Task: estimate the B3LYP result for Mg3ZnSi4N8 (P1) (remark: doubtful: it includes the strain energy of another functional's geometry).
Answer: alloy formation enthalpy from the Pna21 parent compounds ZnSiN2 and MgSiN2 -2.853 meV per atom